| Formula | Symmetry | System | Method | Remark | Electron band mass [m₀] |
|---|---|---|---|---|---|
| AgO4I | I-42m, #121 | biaxially strained by +2% in the (001) plane, cell otherwise fixed | PBE+D3(BJ) | doubtful: the gap is so narrow that the bands may be inverted | 0.36 |
| ordered Hf0.5Zr0.5O2 | P21/m, #11 | under biaxial strain of -2% in the (001) plane | DFT (PBEsol) | - | 0.78 |